{"formula": "4H-SiC", "case": "boron-beryllium pair (B(C)–Be(Si)), 4H polytype, charge -1, on the C site with 4 Si at 1.89 Å and the Si site with 4 C at 1.89 to 1.90 Å, atom: B with 3 Si at 1.92 Å and 1 Be at 2.49 Å, part of the defect", "xc": "PBEsol ΔSCF on r²SCAN geometries", "remark": "such values missed their lab check, which had only other elements", "B 1s core-level binding energy shift relative to substitutional B on the Si site in charge state -1 [eV]": -1.95}